Computed values

Q: What does r²SCAN+rVV10 with HSE06 band edges give for Fm-3m Cu(111) on Pc Ag2ZnSiS4(010) (remark: this method failed a lab check: a barrier's change between two metals on one substrate)?
A: The n-type SBH is 1.25 eV and the p-type SBH is 1.73 eV.

Task: estimate the r²SCAN result for a (100) slab of tetragonal Co6AlSi (P4/mmm, #123).
Answer: γ_surf 2.14 J m⁻²

Q: What does r²SCAN+rVV10 with HSE06 band edges give for Fm-3m NaBr(100) on Pa-3 ZnSe2(100)?
A: The valence band offset (NaBr relative to ZnSe2) is -1.82 eV and the conduction band offset (NaBr relative to ZnSe2) is 1.86 eV.

Q: What does r²SCAN give for monoclinic Be2Pb2AsP3 (C2, #5)?
A: The total magnetic moment per atom is 0.00 μB/atom.

Task: estimate the r²SCAN+rVV10 with HSE06 band edges result for P4/nmm NaMgAs(101) on I4/mmm Sm2O2Te(101) (remark: 4f levels left out).
Answer: valence band offset (NaMgAs relative to Sm2O2Te) 0.120 eV and conduction band offset (NaMgAs relative to Sm2O2Te) -0.150 eV

Q: What does r²SCAN+rVV10 with HSE06 band edges give for Pm-3m CsPbBr3(100) with a F-43m ZnS(100) overlayer?
A: The valence band offset (ZnS relative to CsPbBr3) is -0.767 eV and the conduction band offset (ZnS relative to CsPbBr3) is 1.61 eV.

Q: What does r²SCAN+rVV10 give for the R-3m Sb(01-15)/Pnma SrCaSi(001) interface (remark: this method failed a lab check: work of separation)?
A: The work of separation W_sep is 0.957 J m⁻².

Task: estimate the r²SCAN+rVV10 result for the Pnma SrRuO3(010)/Pnma SrSnO3(010) interface.
Answer: smallest cross-interface atomic separation 1.98 Å and dipole-induced potential shift at the interface 2.53 eV